DFT results

crystal	symmetry	case	theory	remark	surface energy [J/m²]
CsZnInP2(0 1 0) slab	C2/m, No. 12	4.2 Å film	PBEsol	-	0.44
MnNiGe(0 0 1) slab	Pnma, No. 62	14.0 Å film	HSE06	doubtful: it includes the strain energy of another functional's geometry	1.55
ScOsGe(10-10) slab	P-62m, No. 189	6.0 Å film	SevenNet-l3i5 (machine-learned potential)	-	1.59
Ni2AuCu	I-4m2	(100) surface, 5.5 Å film	MACE-MPA-0 (machine-learned potential)	-	1.59
BaNiCu2(11-20) slab	R-3m, No. 166	8.3 Å film	PET-OMat-S (machine-learned potential)	-	0.86
Rb4KI5(1 0 0) slab	I4/mmm, No. 139	10.2 Å film	PBEsol	-	0.17
CaMg2S3(0 1 0) slab	Immm, No. 71	5.4 Å film	PET-OMat-S (machine-learned potential)	-	0.32
PuPt2Si2(1 0 0) slab	P4/nmm, No. 129	8.4 Å film	MACE-MPA-0 (machine-learned potential)	not the ground state	1.23